Formula  Case  Method  Remark  WF of the uncoated surface [eV]
clean Al(111) single-crystal surface  ordered monolayer of the carboxylic acid C13H26O2 (R-COOH → RCOO* + ½ H2, R = dodecyl), packing density 4.84 molecules/nm², 1 per supercell  optB88-vdW on rev-vdW-DF2 geometries  not checked against measurements; noisy by about 0.05 eV  4.26